{"compound": "Al3Ag", "space_group": "Pm-3m", "method": "optB88-vdW", "remark": "doubtful", "energy of mixing from Ag and Al in the Fm-3m structure [meV/atom]": 57.40}
{"compound": "AlAg", "space_group": "P4/mmm", "method": "MS2", "remark": "doubtful: it includes the strain energy of another functional's geometry", "energy of mixing from Ag and Al in the Fm-3m structure [meV/atom]": -38.63}